Computed values

oxygen vacancy near the a-Al2O3/a-SiO2 interface, 6.1 Å into the amorphous SiO2 from interface 1, total charge 0, reaction: among the atoms of Si-Si + a free H atom, a step that forms Si-H / HISS (remark: one path at one site in one model; a more direct path may be much lower; not checked against measurements) / relative energy of the transition state, referenced to the neutral site plus a free H atom 0.08 eV